Calculated properties

Crystal  Case  Method  Remark  Result
TiN(100) (clean surface)  surface Ti atom (bonded to 5 N, and to O of the adsorbate; 0.1 Å below the adsorbate-free surface's top heavy atom) beside intact adsorbed BuOH, coverage 0.86 × 10¹⁴ cm⁻²  r2SCAN ΔSCF on r2SCAN+rVV10 geometries  its lab check passed, but had no case like this; its calibration, in a metal, may not carry over  core-level Ti 2p3/2 binding energy (from the Fermi level, calibrated to one measured line) 454.88 eV
clean C54-TiSi$_{2}$(001) slab  surface Ti atom (bonded to 7 Si, and to N of the adsorbate; 0.2 Å above the adsorbate-free surface's top heavy atom; one of 2 alike) beside reacted Sn(NMe2)4 (split into C2H6NSn (on Si and Ti), 2 × C2H6N (on Ti) and C2H6N (on Si)), coverage 0.64 × 10¹⁴ cm⁻²  RPBE ΔSCF on r2SCAN+rVV10 geometries  its lab check passed, but had no case like this; the thin slab distorts; the surface is metastable, as it has a lower form; its calibration, in a metal, may not carry over; other products may be lower  core-level Ti 2p3/2 binding energy (from the Fermi level, calibrated to one measured line) 454.14 eV
pristine anatase TiO$_{2}$(101)  surface Ti atom (bonded to 6 O, and to F of the adsorbate; 1.5 Å below the adsorbate-free surface's top heavy atom) beside reacted F2 (split into 2 × F (on Ti)), coverage 0.86 × 10¹⁴ cm⁻²  r2SCAN ΔSCF on r2SCAN+rVV10 geometries  its lab check passed, but had no case like this; its calibration, in a metal, may not carry over; other products may be lower; less sure for a transition metal in a compound  core-level Ti 2p3/2 binding energy (from the vacuum level of the adsorbate-free surface, calibrated to one measured line) 463.68 eV